Within r2SCAN+U, monoclinic CoMn2F6 (C2/c) is found to have a largest atom-resolved magnetic moment of 4.38 Bohr magnetons, a magnetization of 0.82 T and a magnetic energy difference ΔE = E_other − EFM (lowest-energy other order) of -12.5 meV per magnetic atom.
Within r2SCAN, Cr2SiB2 (P63/mmc) is found to have a largest atom-resolved magnetic moment of 0.65 Bohr magnetons and a magnetic energy difference ΔE = E_other − EFM (lowest-energy other order) of -25 meV per magnetic atom.
NiAcO3 (Pm-3m) was studied in r2SCAN+U, where its largest atom-resolved magnetic moment equals 1.23 Bohr magnetons, its magnetization equals 0.20 T, its magnitude of the spin polarization at the Fermi level equals 100 % and its magnetic energy difference ΔE = E_other − EFM (lowest-energy other order) equals 99 meV per magnetic atom.
Cr2SiO6 (P42/mnm) was studied in r2SCAN, where its largest atom-resolved magnetic moment equals 1.82 Bohr magnetons, its magnetization equals 0.58 T, its magnitude of the spin polarization at the Fermi level equals 100 % and its magnetic energy difference ΔE = E_other − EFM (lowest-energy other order) equals 7 meV per magnetic atom.
triclinic KV3O5 (P1) was studied in r2SCAN+U, where its largest atom-resolved magnetic moment equals 1.52 Bohr magnetons, its magnetization equals 0.00 T and its magnetic energy difference ΔE = E_other − EFM (lowest-energy other order) equals -51 meV per magnetic atom.
Within r2SCAN, orthorhombic VCrRh6 (Pmmn) is found to have a largest atom-resolved magnetic moment of 2.58 Bohr magnetons, a magnetization of 0.00 T, a magnitude of the spin polarization at the Fermi level of 0.0 % and a magnetic energy difference ΔE = E_other − EFM (lowest-energy other order) of -68 meV per magnetic atom.
Ba4MnO5 (P-1) was studied in r2SCAN+U, where its largest atom-resolved magnetic moment equals 3.83 Bohr magnetons, its magnetization equals 0.00 T and its magnetic energy difference ΔE = E_other − EFM (lowest-energy other order) equals -96 meV per magnetic atom.
monoclinic KCu3RuSe4 (P2) was studied in r2SCAN, where its largest atom-resolved magnetic moment equals 1.90 Bohr magnetons, its magnetization equals 0.00 T, its magnitude of the spin polarization at the Fermi level equals 0.0 % and its magnetic energy difference ΔE = E_other − EFM (lowest-energy other order) equals -24 meV per magnetic atom.
hexagonal Mn3SnBi2 (P63/mmc) was studied in r2SCAN, where its largest atom-resolved magnetic moment equals 4.07 Bohr magnetons, its magnetization equals 0.93 T, its magnitude of the spin polarization at the Fermi level equals 26 % and its magnetic energy difference ΔE = E_other − EFM (lowest-energy other order) equals 87 meV per magnetic atom.
ZnMn3O4 (P21) was studied in r2SCAN, where its largest atom-resolved magnetic moment equals 3.94 Bohr magnetons, its magnetization equals 0.00 T and its magnetic energy difference ΔE = E_other − EFM (lowest-energy other order) equals -162 meV per magnetic atom.
Within r2SCAN, tetragonal Co2IrPt2 (P41212) is found to have a largest atom-resolved magnetic moment of 2.20 Bohr magnetons, a magnetization of 0.98 T, a magnitude of the spin polarization at the Fermi level of 35 % and a magnetic energy difference ΔE = E_other − EFM (lowest-energy other order) of 126 meV per magnetic atom.
tetragonal K4Co3FeO8 (P-4) was studied in r2SCAN+U, where its largest atom-resolved magnetic moment equals 3.66 Bohr magnetons, its magnetization equals 0.05 T and its magnetic energy difference ΔE = E_other − EFM (lowest-energy other order) equals -305 meV per magnetic atom.